| compound | system | theory | result |
|---|---|---|---|
| single NO molecule on suspended graphene with one H-terminated nanopore (one six-atom ring missing, one H on each of 6 rim atoms) | at the saddle point for passage through the sheet | r²SCAN+rVV10 | centre-of-mass distance to the sheet's mid-plane 0.03 angstrom; COM-to-defect-center distance projected onto the sheet plane 0.04 angstrom; acute angle between the line from the molecule's N to its O and the sheet's normal 24 degrees; Bader charge of the molecule -0.22 e; minimum distance between N of the molecule and H of the sheet 2.02 angstrom; minimum distance between O of the molecule and H of the sheet 1.99 angstrom |
| one HCl molecule on free-standing monolayer h-BN with a 13-atom hole (the three rings about one B) whose 9 rim atoms each carry one H | in its physisorption well | r²SCAN+rVV10 | centre-of-mass distance to the sheet's mid-plane 0.25 angstrom; COM-to-defect-center distance projected onto the sheet plane 0.07 angstrom; acute angle between the line from the molecule's Cl to its H and the sheet's normal 24 degrees; Bader charge of the molecule 0.02 e; minimum distance between Cl of the molecule and H of the sheet 2.93 angstrom; intramolecular Cl-H bond length 1.280 angstrom |